DFT results

compound & space group & case & theory & remark & result \\
\hline
BaPdAgBiSb & No. 129 & 1:1 superlattice & PBEsol & - & electronic density of states near the Fermi level (within about 0.4 eV) 0.371 states/eV per atom \\
Hf$_{3}$Zr$_{3}$Ru$_{4}$Ir$_{2}$ & No. 123 & 1:1 superlattice & SevenNet-0 (machine-learned potential) & - & bulk modulus B 192 GPa \\
AuInGeSe2S2 & C2 & 1 + 1 superlattice & r²SCAN & - & direction-averaged hole mass m$_{h}$ (harmonic mean) 0.260 mₑ \\
MgAuB4 & P6/mmm & 1 + 1 superlattice & PBEsol+SOC & - & electronic density of states near the Fermi level (within about 0.4 eV) 0.286 states/eV per atom \\
MgSnSi$_{2}$O$_{6}$ & - & freestanding sheet, parallel-stacked bilayer, Sn on top of Mg & HSE12 & doubtful & ionization potential 3.21 eV \\
WPt$_{2}$Co & No. 40 & - & r²SCAN & - & electronic density of states near the Fermi level (within about 0.4 eV) 0.652 states/eV per atom; DOS spin polarization near E$_{F}$ 5.78 %; maximum local spin moment 1.645 μB \\
CsBaSb & No. 194 & - & PBEsol & - & electron effective mass 0.24 mₑ \\
Nb$_{2}$SnSiAs$_{2}$ & No. 115 & 1:1 superlattice & r²SCAN & - & ΔH$_{f}$ -0.37 eV per atom \\